crystal; space group; theory; average volume per atom [Å³ per atom]
K4La3PuO8; R-3m; r2SCAN+U; 18.3
BiCrF₅; C2/c, #15; r2SCAN+U; 16.5
PrHBrCl; R3m, #160; r2SCAN+rVV10; 23.2
SiPF; P3m1, #156; r2SCAN+rVV10; 19.1
Ni2CoFe3(PO4)6; R3; r2SCAN+U; 11.9
Cs₄HBr₂F; P2/m, #10; r2SCAN+rVV10; 36.5
ErRuGe; Pnma, #62; r²SCAN; 18.2
Y₆SbP₂S₃; C2/m, #12; r²SCAN; 23.2
Mg6PtAu12; R-3; r²SCAN; 17.8
Cd2MnNpO6; R-3; r2SCAN+U; 13.1
Ca₂Ag₇In₁₂; P6̄, #174; r²SCAN; 23.3
Cs₄PoO₄; P1̄, #2; r2SCAN+rVV10; 25.9